Calculated properties

Q: What does ωB97X-D3(BJ) give for the homogeneous gas-phase protolytic reaction between Ti(NH2)I3 and NH3 producing Ti(NH2)2I2 and HI?
A: The ΔS of reaction at 1 bar and 298 K is -8.2 J/(mol K) and the zero-point energy difference (products minus reactants) is -11.4 kJ mol⁻¹.

Q: What does ωB97X-D3(BJ) give for the metathesis reaction Zr(CH3)2Cl2 + Al(CH3)3 → Zr(CH3)3Cl + Al(CH3)2Cl in the gas phase?
A: The ΔS of reaction at 1 bar and 298 K is 12.1 J/(mol K) and the zero-point energy difference (products minus reactants) is -2.7 kJ mol⁻¹.

Task: estimate the ωB97X-D3(BJ) result for the gas-phase protolysis InF3 + HN(CH3)2 → In(N(CH3)2)F2 + HF.
Answer: ΔS of reaction at 1 bar and 298 K -14.0 J/(mol K) and zero-point energy difference (products minus reactants) -9.0 kJ mol⁻¹

Task: estimate the ωB97X-D3(BJ) result for the formation of RuHCl(PF3)4 from Ru(PF3)4 and HCl by gas-phase oxidative addition.
Answer: ΔS of reaction at 1 bar and 298 K -154.7 J/(mol K) and zero-point energy difference (products minus reactants) 9.4 kJ mol⁻¹

Q: What does ωB97X-D3(BJ) give for the gas-phase protolysis Ti(NH2)CpCl2 + NH3 → Ti(NH2)2CpCl + HCl?
A: The ΔS of reaction at 1 bar and 298 K is 8.9 J/(mol K) and the zero-point energy difference (products minus reactants) is -12.0 kJ mol⁻¹.

Task: estimate the ωB97X-D3(BJ) result for the metathesis reaction RuF5 + SiH(CH3)3 → RuHF4 + SiF(CH3)3 in the gas phase.
Answer: ΔS of reaction at 1 bar and 298 K 3.2 J/(mol K) and zero-point energy difference (products minus reactants) -1.0 kJ mol⁻¹

Task: estimate the ωB97X-D3(BJ) result for the gas-phase insertion TaH3Cp2 + SiH2 → TaH2(SiH3)Cp2.
Answer: ΔS of reaction at 1 bar and 298 K -155.0 J/(mol K) and zero-point energy difference (products minus reactants) 18.0 kJ mol⁻¹

Task: estimate the ωB97X-D3(BJ) result for the gas-phase formation of MoO2(SiCl3)I and HI from MoO2I2 and SiHCl3 by silylation (remark: a species has a lower, rearranged form).
Answer: ΔS of reaction at 1 bar and 298 K -8.9 J/(mol K) and zero-point energy difference (products minus reactants) -9.3 kJ mol⁻¹